## PdNiGeSi (space group Pmn2_1, no. 31), (010) surface, 17.2 Å thick layer
PBE results
mean distance to the nearest neighbour: 2.386 Å
distance between the film's outermost nuclei: 16.27 Å
shortest distance between two atoms: 2.288 Å

## AgCuZn2 (space group P4/mmm), (110) surface, 6.4 Å film
PBE results
mean distance to the nearest neighbour: 2.603 Å
distance between the film's outermost nuclei: 4.382 Å
shortest distance between two atoms: 2.517 Å

## RbFe2As2 (space group I4/mmm), (101) surface, 7.2 Å film
PBEsol results
mean distance to the nearest neighbour: 2.520 Å
distance between the film's outermost nuclei: 6.126 Å
shortest distance between two atoms: 2.267 Å

## Li2PtGa (space group F-43m, no. 216), (110) surface, 8.5 Å thick layer
PBEsol results
mean distance to the nearest neighbour: 2.546 Å
distance between the film's outermost nuclei: 7.180 Å
shortest distance between two atoms: 2.488 Å

## Ge4H, 2D sheet, bromine replacing the outermost hydrogen
PBEsol results
mean distance to the nearest neighbour: 2.402 Å
height between the outermost atoms: 15.24 Å
distance from a replaced site to the nearest atom of the rest of the film: 2.319 Å

## PbSn4Se5 (space group I4/mmm, no. 139), (110) surface, 9.0 Å thick layer
PBEsol results
mean distance to the nearest neighbour: 2.909 Å
distance between the film's outermost nuclei: 5.994 Å
shortest distance between two atoms: 2.869 Å

## manganese ditelluride (space group Pa-3, no. 205), (001) surface, 10.1 Å thick layer
PBE results
remark: doubtful
mean distance to the nearest neighbour: 2.690 Å
shortest distance between two atoms: 2.666 Å

## YSc2InN4 (space group I-4m2), (100) surface, 11.5 Å film
PBEsol results
mean distance to the nearest neighbour: 2.216 Å
distance between the film's outermost nuclei: 9.396 Å
shortest distance between two atoms: 2.158 Å

## Mg3Zn2O5 (space group C2/m, no. 12), (100) surface, 8.6 Å thick layer
r²SCAN results
mean distance to the nearest neighbour: 1.971 Å
distance between the film's outermost nuclei: 7.558 Å
shortest distance between two atoms: 1.883 Å

## bismuth tellurochloride (space group P6_3mc, no. 186), 2D sheet, thickness of 3 layers
r2SCAN+D3(BJ) results
mean distance to the nearest neighbour: 2.968 Å
height between the outermost atoms: 16.00 Å
mean spacing of the layers: 6.323 Å

## tetragonal yttrium oxychloride, (100) surface, 9.8 Å thick layer
PBE results
mean distance to the nearest neighbour: 2.439 Å
distance between the film's outermost nuclei: 7.986 Å
shortest distance between two atoms: 2.149 Å

## NaCl-type tin selenide, (110) surface, 14.7 Å thick layer
r²SCAN results
mean distance to the nearest neighbour: 2.878 Å
distance between the film's outermost nuclei: 12.62 Å
shortest distance between two atoms: 2.814 Å

## MgHg4S5 (space group I-4m2), (100) surface, 4.1 Å film
PBEsol results
mean distance to the nearest neighbour: 2.440 Å
distance between the film's outermost nuclei: 3.573 Å
shortest distance between two atoms: 2.382 Å

## HfZr (space group P-6m2, no. 187), (11-20) surface, 6.4 Å thick layer
PBE results
mean distance to the nearest neighbour: 3.019 Å
distance between the film's outermost nuclei: 4.528 Å
shortest distance between two atoms: 3.019 Å

## iron platinum, (110)-oriented film, around 11 Å thick, {100} surface in the parent cubic setting, substitutional Si on the outermost Fe sites
PBEsol results
mean distance to the nearest neighbour: 2.597 Å
height between the outermost atoms: 9.540 Å
distance from a replaced site to the nearest atom of the rest of the film: 2.531 Å

## A-type lutetium oxide, (0001) surface, 5.8 Å thick layer
PBE results
mean distance to the nearest neighbour: 2.229 Å
distance between the film's outermost nuclei: 4.188 Å
shortest distance between two atoms: 2.157 Å